Simulation summary

We ran r2SCAN+U on Fr3CeF7 (Cm, monoclinic) and found that its number of 5d electrons per cerium atom in filled states is 1.2, its barycentre of the filled part of the Ce 5d band referenced to the valence band edge E_v is -1.72 eV, its number of 4f electrons per cerium atom in filled states is 0.7, its barycentre of the filled part of the Ce 4f band referenced to the valence band edge E_v is -0.74 eV, its number of 2p electrons per fluorine atom in filled states is 5.6 and its barycentre of the filled part of the F 2p band referenced to the valence band edge E_v is -0.83 eV.

When Ag2TeS (C2, monoclinic) is calculated with r2SCAN, the density of states at the Fermi level with spin-orbit coupling is 0.34 per eV per atom.

When ZrPt9Sb2 (P4/mmm, tetragonal) is calculated with r2SCAN, the nearest-neighbour Pt–Pt distance is 2.80 angstrom, the nearest-neighbour Zr–Pt distance is 2.80 angstrom and the nearest-neighbour Pt–Sb distance is 2.81 angstrom.

We ran r2SCAN on Sc4FeCu3 (P4/mmm, tetragonal) and found that its average Bader charge of Sc is 1.45 e, its average Bader charge of Fe is -1.46 e and its average Bader charge of Cu is -1.45 e.

When ZrNi5Sb (P4/mmm) is calculated with r2SCAN, the principal component of the electric field gradient at the zirconium site is 1.37 ×10²¹ V/m², the Zr quadrupolar asymmetry parameter η_Q is 0.00, the size of the Zr NMR quadrupolar coupling C_Q is 5.82 MHz, the maximum zirconium nuclear quadrupole resonance (NQR) frequency is 1.75 MHz, the principal component of the electric field gradient at the antimony site is 1.07 ×10²¹ V/m² and the Sb quadrupolar asymmetry parameter η_Q is 0.00.

When CoNi3 (I4/mmm, tetragonal) is calculated with r2SCAN, the d ln μ/d ln V of the magnetic moment μ is 0.61 and the bulk modulus under hydrostatic loading is 216 GPa.

When InIrBr6 (C2, monoclinic) is calculated with r2SCAN with spin–orbit coupling, the r2SCAN gap with SOC is 2.08 eV.

We ran r2SCAN+rVV10 on Na2MgUSe4 (P2/m) and found that its electron effective mass along [100] is 2.3 m0 and its electron effective mass along b is 2.3 m0.

We ran r2SCAN on Sc4RuSb (P21/m) and found that its density of states at the Fermi level with spin-orbit coupling is 0.57 per eV per atom.

When Ba2Pd6InBi (C2/m, monoclinic) is calculated with r2SCAN, the unscreened plasma frequency is 2.52 eV, the RMS Fermi velocity is 3.48 ×10⁵ m/s, the resistivity–mean free path product (ρλ) is 29.9 ×10⁻¹⁶ Ω m², the lowest plasma frequency ω_p is 1.90 eV, the plasma frequency along the direction where it is highest is 2.83 eV and the ρ × λ (best axis) is 23.7 ×10⁻¹⁶ Ω m².

We ran r2SCAN on BaAg4As3 (P4/mmm, tetragonal) and found that its number of 4p electrons per arsenic atom in filled states is 4.1 and its normalized first moment of the occupied As 4p projected density of states about E_F is -3.20 eV.

We ran r2SCAN with spin–orbit coupling on AgAuBr2 (C2/m) and found that its r2SCAN gap with SOC is 2.03 eV.